Calculated properties

O vacancy with added F near the amorphous HfO2/amorphous SiO2 interface, in the amorphous HfO2, 2.7 Å away from interface 1 / HSE06 (remark: one site in one model; the glass itself may hold the carrier; includes a wider rearrangement of the stack; this method missed its lab check) / E(+1/-1) − E_V, with E_V of amorphous HfO2 4.79 eV